DFT results

formula & space group & case & functional & result & experiment \\
\hline
Th$_3$P$_4$ & #220 & - & DFT-r2SCAN & calculated least direct gap 0.62 eV & band gap 0.43 eV (Th3P4 type) \\
ZrRe (B$_2$) system at a degree of Re richness of 0.7 & - & - & VASP (PBEsol) & share of {100} facets 98.7 %; mean work function 3.56 eV; mean surface stress 1.32 N/m & - \\
Na$_2$ZrI$_6$ & #148 & - & r2SCAN+rVV10 & density 4.40 g/cm³; energy above competing phases -3 meV/atom; cohesive energy 3.11 eV/atom & - \\
HfZrGa$_3$Bi & #63 & (010) slab & DFT-r2SCAN & work function 4.24 eV & - \\
Na$_2$CdSiO$_4$ & #7 & - & DFT-r2SCAN & volume 13.7 Å³/atom & - \\
V$_3$Zn$_2$Ga$_2$Al$_5$ & #123 & - & DFT-r2SCAN & lowest optical vibration at Γ 107 cm⁻¹; highest vibration at Γ, without the longitudinal shift 401 cm⁻¹ & - \\
GeO2, doped with 10^16.3 cm⁻³ Al, grown at 600 °C with anion share 1 & - & - & VASP (PBEsol) & acceptor level 0.112 eV & - \\
Hg & #225 & - & r2SCAN+rVV10 & formation energy 0.01 eV/atom & - \\
tetragonal BaCN$_2$ & - & (112) slab & r2SCAN+rVV10 & surface energy 0.64 J/m2 & - \\
ThPtZn & #62 & - & DFT-r2SCAN & density 13.09 g/cm³; energy above competing phases 12 meV/atom; cohesive energy 5.33 eV/atom; states at Fermi level 0.52 per eV per atom & - \\
MgO: MgO with 1 B and 1 N added, and 2 Mg and 1 O removed, in charge state −2, structure a31b03 & - & - & DFT-r2SCAN & energy from the start -0.91 eV & - \\
TlCuI$_2$ & #140 & - & HSE06+D3 & volume 29.4 Å³/atom & - \\